| Formula | Space group | Case | Functional | Remark | Result |
|---|---|---|---|---|---|
| sphalerite ZnTe | - | rhenium at the zinc position | r2SCAN+rVV10 with HSE06 band edges | a further charge may be stable; a charge may not be stable | maximum stable charge state 2 e |
| t-ZrO<sub>2</sub> | - | strontium at the zirconium position | r2SCAN with HSE06 band edges | a further charge may be stable | maximum stable charge state 0.00 e; lowest stable charge state q -2 e |
| N on S's site in free-standing monolayer WS2 (2H) under 2% biaxial tension | - | - | dielectric-dependent range-separated hybrid r2SCAN | - | highest stable charge state 1 e; minimum stable defect charge q<sub>min</sub> -1 e |
| C-type Y<sub>2</sub>O<sub>3</sub> | - | arsenic at the oxygen position | r2SCAN with HSE06 band edges | a further charge may be stable; this method missed its lab check | maximum stable charge state 5 e; lowest stable charge state q -1 e |
| 2H-MoS<sub>2</sub> | - | tin at the sulfur position | r2SCAN+rVV10 with HSE06 band edges | - | maximum stable charge state 1 e; lowest stable charge state q -2 e |
| α-quartz GeO<sub>2</sub> | P3<sub>1</sub>21 | yttrium at the germanium position | r2SCAN with HSE06 band edges | this method missed its lab check | maximum stable charge state 3 e; lowest stable charge state q -1 e |
| α-GeTe | R3m | Gd on Ge's site | DD-RSH-CAM | this method missed its lab check | maximum stable charge state 1 e; lowest stable charge state q 0.00 e |
| Dy<sub>2</sub>O<sub>3</sub> | Ia-3 | silicon interstitial | DFT-HSE06 | a further charge may be stable; a lower state may be missing; this method missed its lab check | maximum stable charge state 4 e; lowest stable charge state q 0.00 e |
| CuAu-I GaAlAs<sub>2</sub> | - | beryllium at the aluminum position, atomically ordered alloy | r2SCAN with HSE06 band edges | this method missed its lab check | maximum stable charge state 0.00 e; lowest stable charge state q -1 e |
| zinc-blende CdS | F-43m | chromium at the cadmium position | DFT-HSE06 | a charge may not be stable; this method missed its lab check | maximum stable charge state 2 e |
| alpha-As<sub>2</sub>Se<sub>3</sub> | - | molybdenum interstitial | DFT-HSE06 | a lower state may be missing; a further charge may be stable; this method missed its lab check | maximum stable charge state 3 e; lowest stable charge state q -2 e |
| ScAl<sub>7</sub>N<sub>8</sub> | Cm | chlorine interstitial, atomically ordered alloy | DD-RSH-CAM | a lower state may be missing; a charge may not be stable; the carriers may be the host's own; the guest may have taken a host atom's site; this method missed its lab check | maximum stable charge state 4 e |
| MgO | Fm-3m | rhodium at the magnesium position | DFT-HSE06 | - | maximum stable charge state 2 e; lowest stable charge state q -1 e |
| HfZrO4 | P21 | Ti on Zr's site, an ordered alloy | DD-RSH-CAM | the carriers may be the host's own; a charge may not be stable; this method missed its lab check | maximum stable charge state 2 e |
| tetragonal BaTiO<sub>3</sub> | P4mm | nitrogen at the oxygen position, Wyckoff position 2c, coordinated by 2 Ti at an average distance of 1.99 Å | DFT-HSE06 | the perfect host is probably unstable at 0 K; a further charge may be stable; not checked against measurements | maximum stable charge state 5 e; lowest stable charge state q -1 e |
| wurtzite GaN | P63mc | W on Ga's site | DD-RSH-CAM | a further charge may be stable | maximum stable charge state 3 e; lowest stable charge state q 0.00 e |
| h-BN | P6<sub>3</sub>/mmc | chromium interstitial | DD-RSH-CAM | a lower state may be missing; this method missed its lab check | maximum stable charge state 2 e; lowest stable charge state q -1 e |
| zinc-blende InP | F-43m | Mn on In's site | r2SCAN+rVV10 with HSE06 band edges | a further charge may be stable; this method missed its lab check | maximum stable charge state 0.00 e; lowest stable charge state q -1 e |
| zinc-blende AlSb | - | fluorine interstitial | DFT-HSE06 | a lower state may be missing; this method missed its lab check | maximum stable charge state 1 e; lowest stable charge state q -1 e |
| zinc-blende GaAs | F-43m | iodine at the arsenic position | DFT-HSE06 | a further charge may be stable | maximum stable charge state 2 e; lowest stable charge state q 0.00 e |
| ZnInGaO<sub>4</sub> | R3m | sulfur at the oxygen position, at the 3a Wyckoff position with 1 Ga + 3 Zn neighbours, average distance 1.98 Å | DFT-HSE06 | a further charge may be stable | maximum stable charge state 6 e; lowest stable charge state q 0.00 e |
| 1T-HfS<sub>2</sub> | P-3m1 | arsenic at the hafnium position | r2SCAN+rVV10 with HSE06 band edges | a further charge may be stable; this method missed its lab check | maximum stable charge state 0.00 e; lowest stable charge state q -1 e |
| ZrSiO<sub>4</sub> | I4<sub>1</sub>/amd | lithium interstitial | r2SCAN with HSE06 band edges | a lower state may be missing; a further charge may be stable | maximum stable charge state 1 e; lowest stable charge state q 0.00 e |
| B-Ta<sub>2</sub>O<sub>5</sub> | - | fluorine interstitial | DFT-HSE06 | a lower state may be missing; the guest may have taken a host atom's site; this method missed its lab check | maximum stable charge state 3 e |